| compound | case | method | remark | energy released on relaxing charge state +1 from the equilibrium geometry of charge state 0 to its own [eV] | Huang–Rhys factor for lattice relaxation after the charge-state change 0 → +1, evaluated in charge state +1 | accepting-mode phonon energy ħΩ for charge state +1, along the +1/0 configuration coordinate [meV] | energy released on relaxing charge state 0 from the equilibrium geometry of charge state +1 to its own [eV] | Huang–Rhys factor for lattice relaxation after the charge-state change +1 → 0, evaluated in charge state 0 | accepting-mode phonon energy ħΩ for charge state 0, along the +1/0 configuration coordinate [meV] |
|---|---|---|---|---|---|---|---|---|---|
| monoclinic hafnium oxide | Ni_Hf, μ_tot(q = +1) = 1 μB, μ_tot(q = 0) = 2 μB | DD-r2SCAN | the same atoms are lower as another defect; the spin is unsure; such values missed their lab check | 0.88 | 18 | 42 | 1.28 | 29 | 40 |